First-principles data

We ran DD-RSH-CAM on C₃H₄I₂O₂ (P2₁/c) (at a pressure of 1 GPa) and found that its computed direct band gap is 5.299 eV.